Calculated properties

HSE gives IrRuW$_2$ [I4/mmm] a calculated band gap E$_g$ of 0.00 eV.